compound & symmetry & case & theory & remark & result \\
\hline
Al3P2As & P3m1, trigonal & Ge_Al (next to 4 P), substitution level 1/12 & rSCAN & doubtful: the moment doesn't fit the electron count, so bands are partly filled on this k-mesh & net spin magnetisation per cell 0.601 Bohr magnetons; maximum local spin moment 0.069 Bohr magnetons \\
ordered Ge0.25Si0.75O2 & C2, monoclinic & V_Si^{×} (site 1 of 2), supercell of 24 atoms & DFT-PBEsol & - & net spin magnetisation per cell 4 Bohr magnetons; maximum local spin moment 0.760 Bohr magnetons \\
CrNa2O4 & Cmcm, orthorhombic & Ca_Na (4-fold site), substitution level 1/12 & DFT-r2SCAN & - & net spin magnetisation per cell 1 Bohr magnetons; maximum local spin moment 0.566 Bohr magnetons \\
ordered AlSe0.5S0.5 & - & P_Se in a sheet, substitution level 1/9 & DFT-PBE & doubtful & net spin magnetisation per cell 1 Bohr magnetons \\